Q: What does r2SCAN meta-GGA give for an O atom (bonded to 1 Ga and 2 Zn; 3.19 Å from the defect) at interstitial H (charge +1; as a hydroxyl; nearest metals Zn at 2.4 Å, Zn at 2.4 Å, Zn at 2.5 Å, Ga at 2.6 Å and Ga at 2.7 Å) in amorphous gallium-zinc oxide (1:1 Ga:Zn) (remark: such values missed their lab check; a learned potential made the glass; includes a lasting rearrangement of the glass)?
A: The ¹⁷O quadrupolar coupling constant C_Q is 5.62 MHz and the quadrupolar asymmetry is 0.21.

Q: What does r2SCAN-D4//ωB97X-D3(BJ) give for the NF2 + Cl channel of gas-phase NF2Cl dissociation (remark: not checked against measurements)?
A: The bond dissociation energy at 0 K is 1.44 eV.

Q: What does HSE06 ΔSCF on r2SCAN+rVV10 geometries give for a surface Zr atom (bonded to 6 O, and to O of the adsorbate; 1.8 Å below the adsorbate-free surface's top heavy atom) beside intact adsorbed MoO2Cl2 on hydroxylated monoclinic ZrO2(-111), with 4.5 bridging OH per nm² (coverage 0.75 per nm²) (remark: its lab check passed, but had no case like this; its calibration, in a metal, may not carry over; a bond of the surface opens; less sure for a transition metal in a compound)?
A: The Zr 3d5/2 XPS binding energy referred to the vacuum level of the surface before adsorption and calibrated to a single measured peak is 186.26 eV.

Task: estimate the binary-encounter-Bethe (BEB) theory on Hartree-Fock orbitals with an ωB97M-V threshold result for gaseous Sb(SiMe3) (name: (trimethylsilyl)antimony) (remark: not checked against measurements).
Answer: electron-impact total ionization cross section (TICS) at 8 eV 0.0706 Å², electron-impact total ionization cross section (TICS) at 10 eV 1.37 Å², electron-impact total ionization cross section (TICS) at 12 eV 2.67 Å², electron-impact total ionization cross section (TICS) at 15 eV 4.77 Å², electron-impact total ionization cross section (TICS) at 20 eV 8.88 Å² and electron-impact total ionization cross section (TICS) at 30 eV 14.1 Å²

Task: estimate the DD-RSH-CAM result for the point defect Ru_i in orthorhombic disilicon dinitride oxide (space group Cmc21, #36).
Answer: nearest-neighbour Ru–O distance, charge state +3 2.01 Å, nearest-neighbour Ru–N distance, charge state +2 2.15 Å, nearest-neighbour Ru–N distance, charge state +1 2.18 Å, nearest-neighbour Ru–O distance, charge state 0 2.10 Å, nearest-neighbour Ru–N distance, charge state -1 2.19 Å and nearest-neighbour Ru–N distance, charge state -2 2.13 Å

Task: estimate the PW6B95-D3(BJ)//ωB97X-D3(BJ) result for the reactant complex of the gas-phase protolysis Ir(acac)(CO)2 + HN(CH3)2 → Ir(N(CH3)2)(CO)2 + Hacac (singlet; Hacac: acetylacetone (enol), acac: acetylacetonate) (remark: not checked against measurements).
Answer: enthalpy relative to the separated reactants at 298 K -9.3 kJ mol⁻¹

Task: estimate the r2SCAN+rVV10 result for polar orthorhombic (Pca21) ZrO2 with Ce on 6.25% of the cation sites ((001) film at -2% biaxial strain, one quasi-random Zr30Ce2O64 cell, lowest unconstrained path found for polarization reversal in 32 formula units) (remark: not checked against measurements).
Answer: polarisation switching barrier 31.1 meV per formula unit

Q: What does HISS give for the point defect Nb_Si in zincblende SiGe (ordered-alloy cell, N↑ − N↓ equivalent to 1 μB with defect charge 0 and 2 μB with defect charge -1)?
A: The mass-weighted lattice relaxation ΔQ between the 0 and -1 charge states is 0.81 amu^½ Å and the maximum ionic displacement between the 0 and -1 charge states is 0.03 Å.

Task: estimate the LAK on r2SCAN geometries result for an In atom (bonded to 5 O; 2.64 Å from the defect) at an O vacancy holding two H (charge +2; as one H on metal and a hydroxyl; the missing O was bonded to 2 In and 2 Zn; nearest metals In at 2.0 Å, In at 2.2 Å, Zn at 2.2 Å, Zn at 2.3 Å and Ga at 3.4 Å) in InGaZnO4 (amorphous, low density, 5.24 g/cm³) (remark: such values missed their lab check, which had only other elements; a learned potential made the glass).
Answer: indium-115 quadrupolar coupling C_Q -219 MHz

Q: What does r2SCAN meta-GGA give for a Zn atom (bonded to 4 O; 3.99 Å from the defect) at an O vacancy (charge +2; the missing O was bonded to 4 Zn; nearest metals Zn at 2.3 Å, Zn at 2.7 Å, Zn at 2.8 Å, Zn at 3.4 Å and Zn at 3.7 Å) in amorphous gallium-zinc oxide (1:5 Ga:Zn) (remark: not checked against measurements; a learned potential made the glass; without the cell's charged background, about 0.2 eV higher per unit of positive charge; with the core hole its sign may differ)?
A: The initial-state ΔBE(Zn 1s) vs. the Zn mean in the defect-free film is -0.05 eV and the Zn 1s binding energy shift in the initial-state approximation, relative to the same atom without the defect is -0.22 eV.

Q: What does r2SCAN-D4/SMD//B3LYP-D4 give for the aqueous cleavage of the Si-N bond of Si(SiH3)2(NH2)-NHSiH3 (a cluster model of silicon-rich nitride) by acid hydrolysis with H3O⁺ (3 additional explicit water molecules, 1 M etchant, associative mechanism) (remark: this method missed its lab check; no saddle was found, so a constrained structure stands in for it)?
A: The Gibbs free energy of TS3 (Si-N bond cleavage) relative to the separated reactants at 25 °C is -14.7 kJ mol⁻¹.

Task: estimate the PBEsol ΔSCF on r2SCAN+rVV10 geometries result for a C atom (bonded to 3 H and Ga, and to Ti of the surface) of intact adsorbed GaMe3 on clean (100) surface of TiN (0.86 nm⁻² coverage) (remark: not checked against measurements; the hole is probably overscreened in this small cell).
Answer: chemical shift ΔE_b of the C 1s core level, vacuum-referenced by adding the adsorbate-free surface's work function, relative to C bound to 3 H and Ga in an isolated Ga(CH3)3 molecule -2.24 eV

Task: estimate the rev-vdW-DF2 on r2SCAN+rVV10 geometries result for one Ne atom on free-standing monolayer 1H-MoS2 with O in place of one S of the upper face (remark: r2SCAN+rVV10 missed its lab check on the few such cases measured).
Answer: adsorption energy (in its physisorption well on the upper side, negative if bound) -0.055 eV

Q: What does DFT (PBEsol) give for β-Mn-type Mo3Al2C (r²SCAN geometry)?
A: The ρ₀λ product (constant mean free path approximation) is 23.5 ×10⁻¹⁶ Ω m².

Task: estimate the optB88-vdW//rev-vdW-DF2 result for the reaction RuH(PF2)2(PF3)2* → RuH(PF2)2(PF3)* + PF3* on Ru(0001) (remark: this method puts whole depositions too far uphill; a bond is so stretched that an adsorbate may be little more than its pieces).
Answer: reaction energy for separately adsorbed reactants and products -0.32 eV

Task: estimate the RPBE//rev-vdW-DF2 result for the decomposition of surface-bound Si2H6 to surface-bound SiH3SiH2 and H on Mo(110) with 10.7 coadsorbed O atoms per nm² (supercell area of 1.12 nm²) (remark: not checked against measurements; the layer rearranges into a higher form than its reference, and a lower one may exist; an adsorbate has partly split; an adsorbed state may be short-lived; it may split as it lands; the layer rearranges into a lower form than its reference; the layer has a lower arrangement that the search missed).
Answer: reaction energy for separately adsorbed reactants and products -1.08 eV